Sc3O2S2 (No. 166) / r2SCAN+rVV10 / ΔH_f -3.02 eV per atom
Rb3Ba2W2O8(AsO4) (No. 4) / r2SCAN0 / ΔH_f -2.42 eV per atom
Bi2TiO5 (No. 36) / G0W0 with spin-orbit coupling / computed band gap 4.11 eV
MgHfH4 (R-3m), spin-orbit: if heavy / the Boltzmann equation for a metal (on r2SCAN's electron-phonon coupling, with PBEsol's spin-orbit correction) / ρ_ph(300 K) from r2SCAN with any SOC correction 17.21 μΩ·cm / electrical resistivity due to phonon scattering at 300 K along the least resistive direction 11.48 μΩ·cm / ratio of the largest to the smallest principal resistivity 807.71 / conduction-electron mean free path at 300 K calculated with r2SCAN plus any correction for spin-orbit interaction 15.6 nm / Drude relaxation time at 300 K (r2SCAN, with any spin-orbit correction) 19.8 fs / r2SCAN resistivity of a square wire of width 8 nm at 300 K, including any spin-orbit correction 21.7 μΩ·cm
HfSF (P213) / r2SCAN meta-GGA / ρ 7.75 g/cm³ / energy relative to competing phases 432 meV atom⁻¹ / cohesive energy of the solid 5.71 eV per atom / DOS at the Fermi level 0.18 per eV per atom
KFeSiO4 (No. 33) / r2SCAN+U+rVV10 / computed band gap 3.47 eV
Cs3Nb2SbO6F6 (P2/c), (100) surface / r2SCAN meta-GGA / surface energy γ 0.56 J/m²
Cs2NiO3 (Cmcm) / r2SCAN+U / incompressibility 31 GPa